DFT results

[GGA-PBEsol] CoCuAl (space group P3m1): length of lattice vector a = 2.630 Å, lattice parameter c = 5.978 Å
[r²SCAN] Cu2Cr3SbS8 (space group R-3m, #166), S(i)× defect, cell size N_atoms = 28: DOS within ~0.4 eV of EF = 0.110 states/eV per atom, DOS spin polarization near EF = -3.53 %, total spin moment per cell = 16 μ_B, largest atomic spin magnetic moment = 2.824 μ_B
[HSE03] TiPdZn2 (space group F-43m, #216): DOS within ~0.4 eV of EF = 0.409 states/eV per atom
[LDA] Ba2TeSe (space group P4/mmm, #123): calculated band gap Eg = 0.6 eV
[r²SCAN+rVV10] HfZr2TiS8 (space group P1, #1), Br(S) defect (site 8 of 8), on 1 of 16 sublattice sites (remark: doubtful: it includes the strain energy of another functional's geometry): substitution energy E_sub = 0.2 eV
[MACE-MPA-0+D3(BJ) (machine-learned potential)] BaPbHgO2Br2 (space group Cm, #8): volume per atom = 25 Å³/atom
[rVV10] NbCoTe2 (space group P3m1, #156), isolated sheet, 1-layer-thick film: energy of cleavage = 0.5 J m-2
[GGA-PBEsol] VMoN(100) surface (space group P4/nmm, #129), 5.8 Å thick film: calculated band gap Eg = 0.0 eV